Calculated properties

Calculations on trigonal GaGeO<sub>3</sub> (P-31m, #162) with ensemble Monte Carlo (on r2SCAN's valleys corrected by HSE06) yield a (v<sub>peak</sub> − v<sub>d</sub>(2E_peak))/v<sub>peak</sub> for electrons of 36 %, an electron peak velocity v<sub>peak</sub> of 2.65 10⁷ cm/s, an E-field to attain 90% of max. electron velocity of 290 kV/cm, a Monte Carlo electron mobility along the field of 350 cm²/Vs, a field E<sub>peak</sub> of maximum electron drift velocity of 420 kV/cm and an electron ⟨E⟩ at 100 kV/cm of 0.064 eV.

Calculations on Ruddlesden–Popper Ba<sub>3</sub>Zr<sub>2</sub>O<sub>7</sub> with DFT-r2SCAN yield a total magnetic moment per atom of 0.0 μB per atom.

With DFT-PBEsol, we obtain for the (110) face of tetragonal Co<sub>4</sub>Be<sub>3</sub>B (cobalt beryllium boride) (P4/mmm, #123) a surface energy of 3.1 J/m^2.

Calculations on Nd3FeO6 (Cmc21) with r2SCAN+U yield a compression modulus of 136 GPa.

Calculations on Ir3Zn (Imm2) with the bands' velocities (r2SCAN, with PBEsol's spin-orbit correction) yield an intraband plasma energy at the r2SCAN level of 5.16 eV.

Calculations on monoclinic Pr<sub>3</sub>Bi<sub>2</sub>Te (praseodymium bismuth telluride) (C2/c, #15) with r2SCAN+rVV10 yield a compression modulus of 58 GPa.

Calculations on orthorhombic ZnGeAsP (I2<sub>1</sub>2<sub>1</sub>2<sub>1</sub>, #24) with a fit to the RPA's screening (on r2SCAN's bands) yield a range-separation parameter μ of 1.22 Å⁻¹.

Calculations on rhombohedral intermetallic Li<sub>4</sub>Mg (R-3m, #166) with DFT-r2SCAN yield a volumetric mass density of 0.82 g/cc, an energy relative to competing phases of 11 meV atom⁻¹, an atomization energy per atom of 1.61 eV per atom and a density of states at the Fermi level of 0.40 per eV per atom.

Calculations on hexagonal Mg<sub>2</sub>Pt<sub>3</sub>O<sub>8</sub> (magnesium platinum oxide) (P6<sub>3</sub>mc, #186) (temperature: 300) with DFT-r2SCAN yield a maximum directional lattice thermal conductivity at 300 K from the Boltzmann transport equation with r2SCAN of 23.10 W/(m K), a lattice contribution to the thermal conductivity at 300 K (directional average, single isotope per element, r2SCAN + BTE) of 18.14 W/(m K), a four-phonon contribution to the total scattering rate of heat-carrying phonons at 300 K (BTE, r2SCAN) of 2.9 %, a phonon MFP at 50% of cumulative κ<sub>L</sub> at 300 K from the Boltzmann transport equation with r2SCAN of 92.8 nm, an a-axis lattice thermal conductivity at 300 K (r2SCAN, phonon BTE) of 23.10 W/(m K) and a lattice thermal conductivity along the b axis at 300 K (BTE, r2SCAN) of 23.10 W/(m K).

Calculations on tetragonal NdBi<sub>2</sub>O<sub>4</sub>Cl (P4/mmm, #123) with r2SCAN+rVV10 yield a modulus of rigidity (G) of 39 GPa and a Young's modulus E of 100 GPa.

Calculations on monoclinic Sc<sub>5</sub>Se<sub>6</sub> (scandium selenide) (C2/m, #12) with DFT-r2SCAN yield an E<sub>form</sub> of -1.9 eV per atom.

Calculations on ZnAlSbS (R3m) with r2SCAN+rVV10 yield a total magnetic moment per atom of 0.0 μB per atom.

With DFT-r2SCAN, we obtain for the cubic NaSrHfSbO<sub>6</sub>(110) surface (F-43m, #216) a surface energy of 1.5 J/m^2.

Calculations on orthorhombic ordered GeSe<sub>0.5</sub>S<sub>0.5</sub> (Pmc2<sub>1</sub>, #26) with r2SCAN+D4 yield a volume of 23 Å³ per atom.

Calculations on ε-Hf<sub>3</sub>N<sub>2</sub> with DFT-r2SCAN yield an E<sub>form</sub> of -1.6 eV per atom.

With DFT-r2SCAN, we obtain for the tetragonal intermetallic Nb<sub>3</sub>Al<sub>2</sub>(310) surface (P4/mbm, #127) an E<sub>vac</sub> − E<sub>F</sub> of 4.2 eV.

Calculations on the (010) surface of MgCoNi (Imma) with DFT-r2SCAN yield an E<sub>vac</sub> − E<sub>F</sub> of 3.9 eV.

Calculations on Ruddlesden-Popper K<sub>3</sub>Zn<sub>2</sub>F<sub>7</sub> with DFT-r2SCAN yield a modulus of rigidity (G) of 28 GPa and a Young's modulus E of 74 GPa.

With DFT-PBEsol, we obtain for the (110) face of cubic La<sub>3</sub>TiO (lanthanum titanium oxide) (Pm-3m, #221) (remark: perhaps lowered by a distortion) a surface energy of 1.1 J/m^2.

Calculations on BaLaAlO4 (P212121) with DFT-HSE06 yield a high-frequency dielectric constant ε<sub>∞</sub> of 3.67, a lowest optical phonon frequency at Γ of 66 cm^-1 and a maximum phonon frequency ω<sub>max</sub> at Γ (with NAC) of 810 cm^-1.

Calculations on Cr3C2 (Pnma) with Meep, on r2SCAN yield a wire-grid polarizer extinction ratio at 193 nm of 24.2 dB and a wire-grid polarizer transmittance at 193 nm of 34 %.

With DFT-r2SCAN, we obtain for the monoclinic intermetallic Cu<sub>10</sub>In<sub>7</sub>(110) surface (C2/m, #12) a surface energy of 1.0 J/m^2.

With DFT-HSE06, we obtain for cubic BaSrMgWO<sub>6</sub> (F-43m, #216) a calculated E<sub>g</sub>^dir of 4.40 eV and a calculated band gap with SOC of 4.32 eV.

Calculations on monoclinic NaAsS<sub>2</sub> (P2<sub>1</sub>/c, #14) with AMSET (on r2SCAN's bands) yield a photodiode electron mobility μ<sub>n</sub> of 28.7 cm²/Vs and a μ<sub>p</sub> in the photodiode of 14.4 cm²/Vs.